First-principles data

Q: What does r2SCAN+rVV10 give for ZrPt2Se5Te in No. 8?
A: The enthalpy of formation is -0.71 eV/atom.

Q: What does r2SCAN give for Sr3Zn4Si2 in No. 12?
A: The enthalpy of formation is -0.40 eV/atom.

Q: What does SOGGA give for Ti2Mo2N3 in No. 139?
A: The enthalpy of formation is -1.27 eV/atom.

Task: estimate the r2SCAN result for ordered Sn0.0625Ge0.8125Si0.125 in No. 156.
Answer: enthalpy of formation 0.04 eV/atom

Task: estimate the SevenNet-0 (machine-learned potential) result for RbBaAs in P-62m.
Answer: enthalpy of formation -0.66 eV/atom

Q: What does RPA@r2SCAN give for Y3P2 in R-3m?
A: The enthalpy of formation is -1.42 eV/atom.

Q: What does r2SCAN give for a 2D slab of As2Sb2STe5 (remark: doubtful: it includes the strain energy of another functional's geometry)?
A: The enthalpy of formation is -0.04 eV/atom.

Q: What does r2SCAN+D3(BJ) give for MoPd2 in No. 71?
A: The enthalpy of formation is -0.09 eV/atom.

Q: What does HSE06 give for CrCu2 in No. 139?
A: The enthalpy of formation is 0.17 eV/atom.

Task: estimate the MACE-MPA-0 (machine-learned potential) result for Fe2AsCl in R3m.
Answer: enthalpy of formation 0.09 eV/atom

Task: estimate the PBEsol result for Ag2HgSnS4 in Ama2.
Answer: enthalpy of formation -0.23 eV/atom

Task: estimate the MACE-MPA-0 (machine-learned potential) result for La3YAl2O9 in No. 156.
Answer: enthalpy of formation -3.08 eV/atom